Calculated properties

When Pb2SnBrF5 (P4mm) is calculated with hybrid DFT (HSE06), the computed minimum direct band gap is 3.86 eV. We ran hybrid DFT (HSE06) on ClF<sub>2</sub>NO (No. 8) and found that its computed minimum direct band gap is 2.91 eV. When Br<sub>3</sub>I<sub>3</sub>Na (No. 2) is calculated with hybrid DFT (HSE06), the computed minimum direct band gap is 1.93 eV. We ran hybrid DFT (HSE06) on MgSe<sub>4</sub>Y<sub>2</sub> (No. 10) and found that its computed minimum direct band gap is 1.88 eV. When Cl<sub>4</sub>K<sub>2</sub>O<sub>2</sub>Os (No. 139) is calculated with hybrid DFT (HSE06), the computed minimum direct band gap is 3.22 eV. We ran hybrid DFT (HSE06) on α-HNaO and found that its computed minimum direct band gap is 4.70 eV. We ran hybrid DFT (HSE06) on ISb (No. 12) and found that its computed minimum direct band gap is 1.31 eV. We ran hybrid DFT (HSE06) on Cs<sub>3</sub>I<sub>6</sub>Sc (No. 225) and found that its computed minimum direct band gap is 3.68 eV. We ran hybrid DFT (HSE06) on AsCsIn<sub>2</sub>S<sub>2</sub> (No. 115) and found that its computed minimum direct band gap is 1.64 eV. When BiF<sub>3</sub> (No. 194) is calculated with DFT (r2SCAN), the computed minimum direct band gap is 5.88 eV. When Cs2LiTbF6 (Fm-3m) is calculated with DFT (r2SCAN) (remark: 4f levels left out), the computed minimum direct band gap is 8.42 eV. When CuGeNd<sub>3</sub>O<sub>7</sub> (No. 173) is calculated with DFT (r2SCAN) (remark: 4f levels left out), the computed minimum direct band gap is 2.05 eV.